{"compound": "pristine β-Ga2O3(010)", "system": "C atom (bonded to 3 H and C; C-C 1.52 Å) of intact adsorbed acetylacetone (enol), coverage 0.73 per nm²", "method": "r²SCAN on r²SCAN+rVV10 geometries", "remark": "the surface is metastable, as it has a lower form; at best metastable, as a reacted form is lower; a bond of the surface opens", "Bader atomic charge q(C) in the electronic ground state [e]": 0.00, "Bader charge of C with the core hole (hole charge included) [e]": -1.13, "adsorbate's uptake of Bader electrons in response to core ionisation (overstates the charge transfer)": 0.20}